HSEsol run on SrPdSi3 (I4mm), (100) surface, 6.4 Å film finished: work function = 3.90 eV
HISS run on IrRhZn4Si2 (P-6m2), (11-20) surface, 4.0 Å film finished: work function = 4.74 eV
hybrid DFT (HSE06) run on Nb2CSb (R-3m), (11-20) surface, 8.2 Å film finished: work function = 4.04 eV
hybrid DFT (HSE06) run on Zr5NbC6 (C2/m), (010) surface, 14.7 Å film finished: work function = 2.98 eV
DFT-LDA run on rock-salt PuBi, (110) surface, 6.7 Å film (remark: not the ground state) finished: work function = 3.80 eV
DFT (PBEsol) run on RhNiSi4 (R-3m), (11-20) surface, 5.8 Å film finished: work function = 4.89 eV
SOGGA run on Cu7Al6 (R-3m), (10-11) surface, 8.3 Å film finished: work function = 4.57 eV
TM run on MoAl (Fd-3m), (001) surface, 6.2 Å film finished: work function = 4.00 eV
r2SCAN+SOC run on Nb4O5 (P4_2/nmc), (001) surface, 4.8 Å film finished: work function = 4.20 eV
hybrid DFT (HSE06) run on Mg4ZrZn5 (P4/mmm), (110) surface, 6.8 Å film finished: work function = 3.95 eV
HSE12s+SOC run on Nb2In5 (P4/mbm), (100) surface, 10.0 Å film finished: work function = 4.10 eV
DFT (PBEsol) run on Nb5Cr4Fe (P4/mmm), (110) surface, 8.6 Å film finished: work function = 4.57 eV